## clean RuAl(110), surface Ru atom (bonded to 6 Al and 4 Ru, and to 2 C and Ni of the adsorbate; 0.2 Å above the adsorbate-free surface's top heavy atom; one of 2 alike) beside intact adsorbed NiCp2, areal coverage of 1.00 per square nanometer
r²SCAN+rVV10 results
remark: partly dissociated, with a bond stretched by over 18%
shortest bond length Ru-Al: 2.57 Å
longest bond length Ru-Al: 2.69 Å
shortest bond length Ru-Ru: 2.92 Å
longest bond length Ru-Ru: 3.11 Å
shortest bond length Ru-C (to the adsorbate): 2.32 Å
longest bond length Ru-C (to the adsorbate): 2.46 Å